crystal, space group, case, theory, result
ordered Ga₀.₂₅Al₀.₇₅N, "P4̄m2, No. 115", (001)-plane biaxial strain: -2.4%, rSCAN, total energy per atom referenced to zero strain 11.62 meV/atom; average in-plane stress (tensile positive) -7.687 GPa
Pb₂CdSnSe₄, "R3m, No. 160", -1.6% strain applied along the [0001] axis, r2SCAN, total energy per atom referenced to zero strain 1.143 meV/atom; applied uniaxial stress (σ > 0 for tension) -0.819 GPa
Hf₄RhIn, "P4/mmm, No. 123", "+2.4% (001) biaxial strain, out-of-plane dimension fixed", PET-OMAD-S (machine-learned potential), total energy per atom referenced to zero strain 17.90 meV/atom; average in-plane stress (tensile positive) 5.728 GPa
ordered In₀.₅Ga₀.₅Te, "I4/mcm, No. 140", -1% strain applied along the [100] axis, r2SCAN, total energy per atom referenced to zero strain 0.373 meV/atom; applied uniaxial stress (σ > 0 for tension) -0.301 GPa